| Compound | Space group | Functional | Average volume per atom [Å3/atom] |
|---|---|---|---|
| GeSi$_{7}$Zr$_{4}$ | Cm | r2SCAN+SOC | 16.9 |
| AuLa$_{3}$S$_{6}$ | P$\bar{1}$ | r²SCAN | 26.0 |